r²SCAN+D3(BJ) predicts that TaMo3S8 [Imm2] (-2.25% biaxial strain in the (010) plane) has a distance from Ta to its farthest first-shell neighbor of 2.426 Å and an out-of-plane strain ε$_{⊥}$ for the (010) orientation of 0.749 %.

DFT (LDA) predicts that Ta$_{2}$O$_{5}$ [C2/m] (-1% biaxial strain in the (001) plane) has a distance from Ta to its farthest first-shell neighbor of 2.136 Å and an out-of-plane strain ε$_{⊥}$ for the (001) orientation of 1.159 %.

DFT-PBE gives TaNbSe$_{5}$ [Cm] (+3% uniaxial strain along [001]) a distance from Ta to its farthest first-shell neighbor of 2.578 Å and a strain averaged over the two transverse directions of -0.019 %.

r²SCAN+D3(BJ) predicts that HfTaSi$_{2}$O$_{8}$ [C2/m] (-2.25% biaxial strain in the (100) plane) has a distance from Ta to its farthest first-shell neighbor of 2.025 Å and an out-of-plane strain ε$_{⊥}$ for the (100) orientation of 2.554 %.

DFT-PBE gives ordered Ta$_{0.25}$Nb$_{0.75}$WMo [Cm] (+3% uniaxial strain along [100]) a distance from Ta to its farthest first-shell neighbor of 2.839 Å and a strain averaged over the two transverse directions of -0.911 %.

DFT-PBE gives MgSnTa$_{2}$O$_{8}$ [Amm2] (+1% biaxial strain in the (010) plane) a distance from Ta to its farthest first-shell neighbor of 2.157 Å and an out-of-plane strain ε$_{⊥}$ for the (010) orientation of -0.728 %.

DFT-PBEsol gives TaW4 [C2/m] (+2.4% biaxial strain in the (001) plane) a distance from Ta to its farthest first-shell neighbor of 2.824 Å and an out-of-plane strain ε$_{⊥}$ for the (001) orientation of -1.939 %.

DFT-PBEsol gives ScTaB2 [Pmn21] (+1.5% biaxial strain in the (010) plane) a distance from Ta to its farthest first-shell neighbor of 2.666 Å and an out-of-plane strain ε$_{⊥}$ for the (010) orientation of -0.781 %.